{"compound": "free pair of neutral magnesium and cadmium atoms", "system": "lowest electronic state found, spin-unrestricted", "method": "scalar-relativistic r2SCAN", "⟨S²⟩(R = 1.1 Å)": 2.05, "⟨S²⟩(R = 1.2 Å)": 2.01, "⟨S²⟩(R = 1.3 Å)": 2.01, "⟨S²⟩(R = 1.4 Å)": 2.01, "⟨S²⟩(R = 1.5 Å)": 2.01, "⟨S²⟩(R = 1.6 Å)": 2.01}